Calculated properties

At the PBEsol level, GeSe2 (germanium diselenide) (space group #43) shows a mean electronic relative permittivity of 8.150 and a long-wavelength refractive index (mean over directions) of 2.855. Measurements on GeSe2 (phase not stated) find a refractive index of 2.83 (at 589 nm, middle principal value).
At the PBEsol level, AuPN2 (space group #122) (remark: doubtful) shows a mean electronic relative permittivity of 8.064 and a long-wavelength refractive index (mean over directions) of 2.840.
According to PBEsol, RbBaSrO6Br (space group R3m) (on the lattice of RbBaSrO6I) (remark: doubtful) has a mean electronic relative permittivity of 3.474 and a long-wavelength refractive index (mean over directions) of 1.864.
According to LDA, CuAlSO (space group #10) (remark: doubtful) has a mean electronic relative permittivity of 7.178 and a long-wavelength refractive index (mean over directions) of 2.679.
According to r²SCAN+D3(BJ)-ATM, Ba6ZrSe5S3 (space group Fmm2) has a mean electronic relative permittivity of 4.666 and a long-wavelength refractive index (mean over directions) of 2.160.
According to PBEsol, LiAu2BiCl6 (space group #148) has a mean electronic relative permittivity of 4.928, a long-wavelength refractive index (mean over directions) of 2.220 and a birefringence (extraordinary less ordinary index) of -0.305.
According to PBEsol, Al5P4As (space group #44) (remark: doubtful) has a mean electronic relative permittivity of 8.562, a mean lattice thermal conductivity at 300 K of 38.14 W/(m K), a mean lattice thermal conductivity at 300 K with a single isotope of each element of 38.14 W/(m K) and a long-wavelength refractive index (mean over directions) of 2.926.
According to SOGGA, magnesium titanate perovskite (space group #62) has a mean electronic relative permittivity of 6.275 and a long-wavelength refractive index (mean over directions) of 2.505. Experimentally, MgTiO3 (geikielite (hexagonal), R-3) has a refractive index of 2.19 (mean index).
According to PBEsol, CuAl2Se3I (space group Cm) (at 8 GPa) (remark: doubtful) has a mean electronic relative permittivity of 7.470 and a long-wavelength refractive index (mean over directions) of 2.733.
At the PBEsol level, Cd3In3P3SeS2 (space group #8) (remark: doubtful) shows a mean electronic relative permittivity of 9.184 and a long-wavelength refractive index (mean over directions) of 3.031.
At the PBEsol level, Pb2O3 (lead sesquioxide) (space group #14) (16 GPa) (remark: doubtful) shows a mean electronic relative permittivity of 8.011 and a long-wavelength refractive index (mean over directions) of 2.830.
At the r²SCAN+D3(BJ)-ATM level, SrZn2F6 (space group #162) (under uniaxial strain of +2% in the [1-100] direction, other dimensions fixed) shows a mean electronic relative permittivity of 2.173 and a long-wavelength refractive index (mean over directions) of 1.474.
At the GAM level, Sn3GeO8 (space group #71) (remark: doubtful) shows a mean electronic relative permittivity of 4.290 and a long-wavelength refractive index (mean over directions) of 2.071.
At the r2SCAN level, Al2Si2AsP (space group #8) shows a mean electronic relative permittivity of 9.284 and a long-wavelength refractive index (mean over directions) of 3.047.
According to PBEsol, chalcopyrite zinc silicon arsenide (space group #122) (remark: doubtful) has a mean electronic relative permittivity of 13.00 and a long-wavelength refractive index (mean over directions) of 3.605. Experimentally, it has an electronic permittivity of 10.475 (along c) and a refractive index of 3.19 (chalcopyrite, at 10600 nm).
According to PBEsol, CaZn4Se4Te (space group #44) (remark: doubtful) has a mean electronic relative permittivity of 7.076 and a long-wavelength refractive index (mean over directions) of 2.660.